{"formula": "VMoNi6", "sg": "Pmm2", "xc": "r2SCAN", "mean atoms-in-molecules (AIM) basin volume for V [Å3]": 9.2, "mean atoms-in-molecules (AIM) basin volume for Mo [Å3]": 12.7, "mean atoms-in-molecules (AIM) basin volume for Ni [Å3]": 11.3}
{"formula": "ZrTi2NiPd3As4", "sg": "Pm", "xc": "r2SCAN", "mean atoms-in-molecules (AIM) basin volume for Zr [Å3]": 13.4, "mean atoms-in-molecules (AIM) basin volume for Ti [Å3]": 10.7, "mean atoms-in-molecules (AIM) basin volume for Ni [Å3]": 12.7, "mean atoms-in-molecules (AIM) basin volume for Pd [Å3]": 17.8, "mean atoms-in-molecules (AIM) basin volume for As [Å3]": 20.5}
{"formula": "YNi2Si", "sg": "Pnma", "xc": "r2SCAN", "mean atoms-in-molecules (AIM) basin volume for Y [Å3]": 14.3, "mean atoms-in-molecules (AIM) basin volume for Ni [Å3]": 15.2, "mean atoms-in-molecules (AIM) basin volume for Si [Å3]": 15.5}
{"formula": "BaSn2S4", "sg": "Pnma", "xc": "r2SCAN+rVV10", "mean atoms-in-molecules (AIM) basin volume for Ba [Å3]": 28.7, "mean atoms-in-molecules (AIM) basin volume for Sn [Å3]": 21.4, "mean atoms-in-molecules (AIM) basin volume for S [Å3]": 36.4}